Calculated properties

r²SCAN predicts that a C interstitial in GdScO$_{2}$ [R$\bar{3}$m, #166] (remark: may include the filling of a band) has a binding energy of one added C atom of -1.07 eV.